Calculated properties

Task: estimate the DD-PBE0 on HSE06 geometries result for a pair made of a silicon-for-boron substitution and a vacant nitrogen site (Si_B–Va_N) in zinc-blende boron nitride (charge -1, spin 1/2, about C1 symmetry, nucleus: N with 4 B at 1.55 to 1.58 Å, 1.55 Å from the atom with the most spin) (remark: the sign means little, as η is near 1).
Answer: CQ(¹⁴N) -0.29 MHz

Q: What does r²SCAN on HSE06 geometries give for a pair made of a silicon-for-gallium substitution and a nitrogen self-interstitial (Si_Ga–Nᵢ) in wurtzite gallium nitride (charge +1, spin 1/2, about Cs symmetry, nucleus: N with 1 N at 1.35 Å, 1 Si at 1.69 Å and 1 Ga at 1.94 Å, part of the defect, 1.35 Å from the atom with the most spin)?
A: The CQ(¹⁴N) is -5.27 MHz and the spin density integrated over the atom's Voronoi cell is 0.152 electrons.

Q: What does r²SCAN on HSE06 geometries give for a pair made of a magnesium-for-aluminum substitution and an oxygen-for-nitrogen substitution (Mg_Al–O_N) in w-aluminum nitride (charge +1, spin 1/2, about Cs symmetry, nucleus: N with 4 Al at 1.88 to 1.90 Å, 2.92 Å from the atom with the most spin)?
A: The CQ(¹⁴N) is 0.36 MHz and the spin density integrated over the atom's Voronoi cell is 0.058 electrons.

Task: estimate the r²SCAN on HSE06 geometries result for a pair made of a carbon-for-silicon substitution and a germanium-for-silicon substitution (C_Si–Ge_Si) in β-silicon nitride (charge -1, spin 1/2, about C1 symmetry, nucleus: N with 1 C at 1.44 Å and 2 Si at 1.75 to 1.76 Å, 1.44 Å from the atom with the most spin).
Answer: CQ(¹⁴N) -3.45 MHz and spin density integrated over the atom's Voronoi cell 0.048 electrons